Computed values

The Mn-Si pair (Mn on Cu's site and Si on Cu's site) in Cu (Fm-3m) (108-site supercell, 3.59 Å apart, on lattice sites 3.57 Å apart, sharing 4 host neighbours) was studied in r²SCAN, where its shortest Si-Cu distance equals 2.52 Å and its displacement of Si off the lattice site equals 0.01 Å.